Task: estimate the r2SCAN meta-GGA result for CaZrAs (space group I4/mmm).
Answer: volume-specific absorption cross-section σ_abs/V of a small sphere in H₂O (400–700 nm) 18 μm²/μm³ and volume-specific absorption cross-section σ_abs/V of a small sphere in H₂O (700–1350 nm) 9.1 μm²/μm³

Q: What does r2SCAN meta-GGA give for tetragonal VW5Cr4 (space group P4/mmm, #123)?
A: The volume-specific absorption cross-section σ_abs/V of a small sphere in H₂O (400–700 nm) is 8.8 μm²/μm³ and the volume-specific absorption cross-section σ_abs/V of a small sphere in H₂O (700–1350 nm) is 3.8 μm²/μm³.

Task: estimate the r2SCAN meta-GGA result for tetragonal IrAsO4 (space group I41md, #109).
Answer: volume-specific absorption cross-section σ_abs/V of a small sphere in H₂O (400–700 nm) 7.6 μm²/μm³ and volume-specific absorption cross-section σ_abs/V of a small sphere in H₂O (700–1350 nm) 6.2 μm²/μm³

Q: What does r2SCAN meta-GGA give for tetragonal Ti2CuBi3 (space group P-4m2, #115)?
A: The volume-specific absorption cross-section σ_abs/V of a small sphere in H₂O (400–700 nm) is 9.3 μm²/μm³ and the volume-specific absorption cross-section σ_abs/V of a small sphere in H₂O (700–1350 nm) is 4.4 μm²/μm³.

Q: What does r2SCAN meta-GGA give for tetragonal HfTi2PdN (space group P4/mmm, #123)?
A: The volume-specific absorption cross-section σ_abs/V of a small sphere in H₂O (400–700 nm) is 16 μm²/μm³ and the volume-specific absorption cross-section σ_abs/V of a small sphere in H₂O (700–1350 nm) is 5.0 μm²/μm³.

Task: estimate the r2SCAN meta-GGA result for hexagonal SrIr3B2 (space group P6/mmm, #191).
Answer: volume-specific absorption cross-section σ_abs/V of a small sphere in H₂O (400–700 nm) 13 μm²/μm³ and volume-specific absorption cross-section σ_abs/V of a small sphere in H₂O (700–1350 nm) 7.0 μm²/μm³

Task: estimate the r2SCAN meta-GGA result for tetragonal LaPdIn6 (space group P4/mmm, #123).
Answer: volume-specific absorption cross-section σ_abs/V of a small sphere in H₂O (400–700 nm) 11 μm²/μm³ and volume-specific absorption cross-section σ_abs/V of a small sphere in H₂O (700–1350 nm) 4.6 μm²/μm³

Q: What does r2SCAN meta-GGA give for Ni3C (space group P6322)?
A: The volume-specific absorption cross-section σ_abs/V of a small sphere in H₂O (400–700 nm) is 17 μm²/μm³ and the volume-specific absorption cross-section σ_abs/V of a small sphere in H₂O (700–1350 nm) is 6.5 μm²/μm³.

Q: What does r2SCAN meta-GGA give for BaPd4Sn12 (space group Im-3)?
A: The volume-specific absorption cross-section σ_abs/V of a small sphere in H₂O (400–700 nm) is 14 μm²/μm³ and the volume-specific absorption cross-section σ_abs/V of a small sphere in H₂O (700–1350 nm) is 3.8 μm²/μm³.

Task: estimate the r2SCAN meta-GGA result for Fe5Ga2Al (space group I4/mmm).
Answer: volume-specific absorption cross-section σ_abs/V of a small sphere in H₂O (400–700 nm) 17 μm²/μm³ and volume-specific absorption cross-section σ_abs/V of a small sphere in H₂O (700–1350 nm) 7.2 μm²/μm³

Task: estimate the r2SCAN meta-GGA result for cubic LiPaNi4 (space group F-43m, #216).
Answer: volume-specific absorption cross-section σ_abs/V of a small sphere in H₂O (400–700 nm) 12 μm²/μm³ and volume-specific absorption cross-section σ_abs/V of a small sphere in H₂O (700–1350 nm) 3.9 μm²/μm³

Q: What does r2SCAN meta-GGA give for monoclinic Zr3Cu2Si4 (space group C2/m, #12)?
A: The volume-specific absorption cross-section σ_abs/V of a small sphere in H₂O (400–700 nm) is 13 μm²/μm³ and the volume-specific absorption cross-section σ_abs/V of a small sphere in H₂O (700–1350 nm) is 5.0 μm²/μm³.

Q: What does r2SCAN meta-GGA give for tetragonal Hf3Ag5 (space group P4/mmm, #123)?
A: The volume-specific absorption cross-section σ_abs/V of a small sphere in H₂O (400–700 nm) is 17 μm²/μm³ and the volume-specific absorption cross-section σ_abs/V of a small sphere in H₂O (700–1350 nm) is 4.1 μm²/μm³.

Task: estimate the r2SCAN meta-GGA result for hexagonal ScTiNi4Ga2 (space group P-6m2, #187).
Answer: volume-specific absorption cross-section σ_abs/V of a small sphere in H₂O (400–700 nm) 14 μm²/μm³ and volume-specific absorption cross-section σ_abs/V of a small sphere in H₂O (700–1350 nm) 5.8 μm²/μm³

Task: estimate the r2SCAN meta-GGA result for Mg3IrCu2In3 (space group P-62m).
Answer: volume-specific absorption cross-section σ_abs/V of a small sphere in H₂O (400–700 nm) 14 μm²/μm³ and volume-specific absorption cross-section σ_abs/V of a small sphere in H₂O (700–1350 nm) 3.1 μm²/μm³

Q: What does r2SCAN meta-GGA give for tetragonal BaMg4Zn9 (space group I4/mcm, #140)?
A: The volume-specific absorption cross-section σ_abs/V of a small sphere in H₂O (400–700 nm) is 10 μm²/μm³ and the volume-specific absorption cross-section σ_abs/V of a small sphere in H₂O (700–1350 nm) is 3.3 μm²/μm³.

Task: estimate the r2SCAN meta-GGA result for hexagonal SrPd3Tl2 (space group P6/mmm, #191).
Answer: volume-specific absorption cross-section σ_abs/V of a small sphere in H₂O (400–700 nm) 23 μm²/μm³ and volume-specific absorption cross-section σ_abs/V of a small sphere in H₂O (700–1350 nm) 5.1 μm²/μm³

Q: What does r2SCAN meta-GGA give for monoclinic Pt8Ga2Si (space group C2/m, #12)?
A: The volume-specific absorption cross-section σ_abs/V of a small sphere in H₂O (400–700 nm) is 15 μm²/μm³ and the volume-specific absorption cross-section σ_abs/V of a small sphere in H₂O (700–1350 nm) is 4.4 μm²/μm³.

Q: What does r2SCAN meta-GGA give for orthorhombic Ni2PdGe2 (space group Immm, #71)?
A: The volume-specific absorption cross-section σ_abs/V of a small sphere in H₂O (400–700 nm) is 18 μm²/μm³ and the volume-specific absorption cross-section σ_abs/V of a small sphere in H₂O (700–1350 nm) is 6.4 μm²/μm³.

Task: estimate the r2SCAN meta-GGA result for tetragonal ThMgGe2 (space group I4/mmm, #139).
Answer: volume-specific absorption cross-section σ_abs/V of a small sphere in H₂O (400–700 nm) 11 μm²/μm³ and volume-specific absorption cross-section σ_abs/V of a small sphere in H₂O (700–1350 nm) 4.6 μm²/μm³

Q: What does r2SCAN meta-GGA give for orthorhombic Y3Pd4Si4 (space group Immm, #71)?
A: The volume-specific absorption cross-section σ_abs/V of a small sphere in H₂O (400–700 nm) is 13 μm²/μm³ and the volume-specific absorption cross-section σ_abs/V of a small sphere in H₂O (700–1350 nm) is 6.0 μm²/μm³.

Q: What does r2SCAN meta-GGA give for monoclinic Sc2MoC2 (space group C2/c, #15)?
A: The volume-specific absorption cross-section σ_abs/V of a small sphere in H₂O (400–700 nm) is 16 μm²/μm³ and the volume-specific absorption cross-section σ_abs/V of a small sphere in H₂O (700–1350 nm) is 8.0 μm²/μm³.

Task: estimate the r2SCAN meta-GGA result for tetragonal Pd7InAs2Te2 (space group I4/mmm, #139).
Answer: volume-specific absorption cross-section σ_abs/V of a small sphere in H₂O (400–700 nm) 18 μm²/μm³ and volume-specific absorption cross-section σ_abs/V of a small sphere in H₂O (700–1350 nm) 3.0 μm²/μm³

Q: What does r2SCAN meta-GGA give for Ni3Pd5 (space group P4/mmm)?
A: The volume-specific absorption cross-section σ_abs/V of a small sphere in H₂O (400–700 nm) is 16 μm²/μm³ and the volume-specific absorption cross-section σ_abs/V of a small sphere in H₂O (700–1350 nm) is 3.3 μm²/μm³.

Q: What does r2SCAN meta-GGA give for tetragonal CaMgPd5P2 (space group P4/mmm, #123)?
A: The volume-specific absorption cross-section σ_abs/V of a small sphere in H₂O (400–700 nm) is 19 μm²/μm³ and the volume-specific absorption cross-section σ_abs/V of a small sphere in H₂O (700–1350 nm) is 3.9 μm²/μm³.

Task: estimate the r2SCAN meta-GGA result for orthorhombic Ca3Pd6Bi5 (space group Immm, #71).
Answer: volume-specific absorption cross-section σ_abs/V of a small sphere in H₂O (400–700 nm) 20 μm²/μm³ and volume-specific absorption cross-section σ_abs/V of a small sphere in H₂O (700–1350 nm) 6.0 μm²/μm³

Task: estimate the r2SCAN meta-GGA result for trigonal Y3P2Se (space group P-3m1, #164).
Answer: volume-specific absorption cross-section σ_abs/V of a small sphere in H₂O (400–700 nm) 7.4 μm²/μm³ and volume-specific absorption cross-section σ_abs/V of a small sphere in H₂O (700–1350 nm) 20 μm²/μm³

Q: What does r2SCAN+rVV10 give for YScSb2 (space group R-3m)?
A: The volume-specific absorption cross-section σ_abs/V of a small sphere in H₂O (400–700 nm) is 13 μm²/μm³ and the volume-specific absorption cross-section σ_abs/V of a small sphere in H₂O (700–1350 nm) is 4.5 μm²/μm³.

Q: What does r2SCAN meta-GGA give for tetragonal CoPt (space group I41/amd, #141)?
A: The volume-specific absorption cross-section σ_abs/V of a small sphere in H₂O (400–700 nm) is 12 μm²/μm³ and the volume-specific absorption cross-section σ_abs/V of a small sphere in H₂O (700–1350 nm) is 3.7 μm²/μm³.

Q: What does r2SCAN meta-GGA give for rhombohedral CaAgAu2Zn4 (space group R-3m, #166)?
A: The volume-specific absorption cross-section σ_abs/V of a small sphere in H₂O (400–700 nm) is 22 μm²/μm³ and the volume-specific absorption cross-section σ_abs/V of a small sphere in H₂O (700–1350 nm) is 2.4 μm²/μm³.

Q: What does r2SCAN meta-GGA give for hexagonal SrLaPt8B2 (space group P6/mmm, #191)?
A: The volume-specific absorption cross-section σ_abs/V of a small sphere in H₂O (400–700 nm) is 15 μm²/μm³ and the volume-specific absorption cross-section σ_abs/V of a small sphere in H₂O (700–1350 nm) is 5.1 μm²/μm³.

Task: estimate the r2SCAN meta-GGA result for tetragonal Ti10CuSb5 (space group I422, #97).
Answer: volume-specific absorption cross-section σ_abs/V of a small sphere in H₂O (400–700 nm) 16 μm²/μm³ and volume-specific absorption cross-section σ_abs/V of a small sphere in H₂O (700–1350 nm) 6.2 μm²/μm³